formula & space group & functional & ρ [g/cm³] & decomposition energy (negative if stable) [meV per atom] & measured \\
\hline
LiCoO2 & Fd-3m & r2SCAN+U & 5.13 & -56 & LiCoO2 (α-NaFeO2 type, R-3m): density = 5.16 g/cm³ \\